Simulation summary

DFT (LDA) run on tetragonal K2TaSbO6 (space group P4/mmm) finished: conduction-band effective mass = 0.21 mₑ
HSE03 run on MgHgHF3 (space group Cmcm) finished: calculated direct gap Eg,dir = 4.572 eV
DFT-PBEsol run on trigonal TaMoW2CN3 (space group P3m1) (remark: doubtful: it includes the strain energy of another functional's geometry) finished: formation energy per atom = -0.58 eV/atom
PBE0@PBE run on hexagonal In2SeS (space group P-6m2) finished: calculated direct gap Eg,dir = 1.773 eV